Calculated properties

formula  symmetry  method  remark  highest optical phonon frequency at Γ [1/cm]
Pt3Au2  P-3m1  EAM (force field)  without LO-TO splitting  135